DFT results

* hydroxylated bixbyite Y2O3(111), with 3.1 bridging OH per nm², S atom (in C2H5S; bonded to C, and to 2 Y of the surface) of reacted EtSH (split into C2H5S (on Y) and H (on O)), coverage 0.52 per nm²: HSE06 ΔSCF on r²SCAN+rVV10 geometries (remark: its lab check passed, but had no case like this; other products may be lower) S 2p3/2 binding energy (referenced to the vacuum level of the adsorbate-free surface, calibrated to one measured line) 165.31 eV